First-principles data

When interstitial F in LiAuF4 in C2/c (in the growth that favours it most) is calculated with r2SCAN with HSE06 band edges, the formation energy with Fermi level in mid gap is 1.81 eV. When a Na self-interstitial in NaYRuH6 in No. 216 (in the growth regime where the defect forms most readily) is calculated with r2SCAN with HSE06 band edges, the formation energy with Fermi level in mid gap is 0.44 eV.